Ca8Mn15SiBP15 (P1)
functional: r2SCAN
computed E_gap: 0.4 eV

PbGe7O16 (C2), treated as non-magnetic
functional: HSE06
computed E_gap: 4.2 eV

Sr3LaAlNb4SiO14 (P21)
functional: HSE06
computed E_gap: 2.3 eV

SiO2 (C2/c)
functional: HSE06
computed E_gap: 7.7 eV
lab value: SiO2 (amorphous, fused silica): band gap 8.9 eV

Sr3SnSeS3 (Pmn21)
functional: r2SCAN
computed E_gap: 0.7 eV

Pb7CuTi15NbO40 (Cm)
functional: r²SCANh
computed E_gap: 2.6 eV

SrMgTaN3 (Cmcm)
functional: HSE06
computed E_gap: 2.4 eV

BAs (P63mc)
functional: HSE06+D3
computed E_gap: 1.9 eV
lab value: BAs (zincblende, F-43m): band gap 1.82 eV